| Compound | Symmetry | Theory | Total magnetic moment per atom [Bohr magnetons per atom] |
|---|---|---|---|
| EuLu2S3 | P-3m1 | r²SCAN | 1.2 |
| AlNi2Ti2 | P42/mnm, #136 | r²SCAN | 0.0 |
| In5RhCe | P4/mmm, #123 | r²SCAN | 0.0 |
| NiInSe2 | Cc | r²SCAN | 0.2 |
| Pt4Pd7Ir | P-3m1, #164 | r²SCAN | 0.2 |
| TiNi14Si | P4/mmm | r²SCAN | 0.4 |
| AgMnO2 | C2/m | r2SCAN+U | 0.0 |
| ScCoPdAl | F-43m | r²SCAN | 0.0 |
| Mn2BiKCl8 | P-1, #2 | r2SCAN+U+rVV10 | 0.0 |
| Nb2V3Mo2 | R-3m | r²SCAN | 0.0 |
| IrMnGe2 | C2/m, #12 | r²SCAN | 0.0 |
| MnLaN3 | C2/m, #12 | r²SCAN | 0.0 |